rev-vdW-DF2 predicts that the reaction CCOH* → CCO* + H* on Ru(10-15) (remark: this method missed its lab check) has an activation barrier from the adsorbed reactant of 1.12 eV.

r2SCAN+rVV10//rev-vdW-DF2 predicts that conversion of the ring species cyclo[CH(CH₃)CH₂CH₂CH₂CH₂]* to cyclo[C(CH₃)CH₂CH₂CH₂CH₂]* with release of H* onto Rh(111) (remark: the same calculation in rev-vdW-DF2 missed its lab check; the slab's lower magnetic state isn't used) has an activation barrier from the adsorbed reactant of 0.72 eV and an energy of the transition state relative to the gas-phase reactant of -0.26 eV.

optB88-vdW//rev-vdW-DF2 predicts that the loss of one H atom from adsorbed CCH₂CH₂CHCCH₂CHC to the Ir(211) surface, leaving CCH₂CH₂CCCH₂CHC* and H* (remark: the same calculation in rev-vdW-DF2 missed its lab check) has an activation barrier from the adsorbed reactant of 1.18 eV.

RPBE//rev-vdW-DF2 predicts that MoO₂Br₂(ads) → MoO₂Br(ads) + Br(ads) on Mo(110) at a NH precoverage of 7.1 nm⁻² (1.12 nm² cell) (remark: the layer rearranges into a higher form than its reference, and a lower one may exist; the layer has a lower arrangement that the search missed; the search may have missed a lower arrangement of the layer) has an activation barrier from the adsorbed reactant of 0.92 eV.